{"formula": "TiPtSi", "sg": "#216", "xc": "r²SCAN", "remark": "signs depend on the cell's orientation", "Pockels coefficient r41 [pm/V]": -0.91}